Calculated properties

[r²SCAN] Al₂B₂NiV₂ (Cmmm, #65), -3% biaxial strain in the (001) plane, other dimensions held: mean NN distance = 2.110 Å, d_min(V–first shell) = 2.188 Å, maximum distance from V to its first-shell neighbors = 2.220 Å
[r2SCAN+SOC] In₃Pt (I4/mmm, #139): atomic volume = 20.8 Å3/atom
[r2SCAN+rVV10] BiGe₂Sc₃Te₈ (Pm, #6), +1.5% uniaxial strain along [010], other dimensions held: E(ε) − E(0) = 1.339 meV per atom, axial stress under uniaxial loading (tensile positive) = 1.039 GPa
[PBEsol] Fe₂Mn₆Pd (C2/m, #12), +0.8% biaxial strain in the (001) plane (remark: not the ground state; doubtful): maximum distance from Mn to its first-shell neighbors = 2.753 Å, (001) out-of-plane strain = -0.679 %
[HSE06] CdO₄Sc₂ (Fd-3m, #227), at 4 GPa: calculated band gap Eg = 4.59 eV
[WC] Cu₂Sn₄VZr (P4mm, #99) (remark: doubtful: it includes the strain energy of another functional's geometry): E_f = -0.14 eV atom⁻¹
[r²SCAN] HgLi₂S₂SnTe₂ (C2, #5): density = 4.899 g cm⁻³, mean NN distance = 2.549 Å
[rVV10] BrC₆I₂N₃O₆ (C2, #5): directionally averaged hole effective mass (harmonic mean) = 1.725 m₀
[HSE06+D3(BJ)] C₂H₇N₃S₂ (P-1, #2), at 2 GPa: effective mass of electrons = 1.47 m₀
[HSE06] K₄NiPdSe₄ (C2/m, #12): E_f = -1.03 eV atom⁻¹
[mBJ] BiRb₂S₄Y (P2/m, #10): effective mass of electrons = 0.51 m₀
[r²SCAN] CoNiPd₄ (Amm2, #38): atomic volume = 13.9 Å3/atom
[r²SCAN] K4CuAgSbBi (Cm), +1.5% uniaxial strain along [001], other dimensions held: effective mass of electrons = 0.30 m₀
[GFN1-xTB (tight binding)] Mo₃S₂Se₄ (Cm, #8): calculated minimum direct energy gap = 1.551 eV
[WC] Al₅Co₃Ti (Imm2, #44) (remark: doubtful: it includes the strain energy of another functional's geometry): E_f = -0.26 eV atom⁻¹
[SCAN] BiCa₃O₆ (R-3, #148): density of states N(E) averaged over approximately EF ± 0.2 eV = 1.260 states/eV per atom
[OFR2] As₄Hf₂Pd₄Ti (Pm, #6) (remark: doubtful: it includes the strain energy of another functional's geometry): E_f = -0.79 eV atom⁻¹
[HSE06] HgPb₃Te₄ (P1, #1), P1 order with 46% unlike pairs: calculated band gap Eg = 0.48 eV
[HISS] La4ScSbSe2 (P2/m), on the lattice of La4BiSbSe2: calculated band gap Eg = 0.00 eV
[HSE12s] Fe4Co4SiGe3 (P-1): calculated band gap Eg = 0.00 eV
[r²SCAN] β-BMo, -0.8% uniaxial strain along [010]: maximum distance from B to its first-shell neighbors = 1.848 Å, average transverse strain = 0.225 %
[HSE06] In3P2Sb (I4/mmm), at 2 GPa: calculated band gap Eg = 0.00 eV
[HSE06] CCuNS (P6₃mc, #186), +2.25% shear strain between [0001] and [11-20]: effective mass of electrons = 0.79 m₀
[rigid-ion Morse (force field)] ZrO2 (P42/nmc), +0.75% shear strain between [001] and [110] (remark: doubtful): E(ε) − E(0) = 0.215 meV per atom, shear stress σs = 0.832 GPa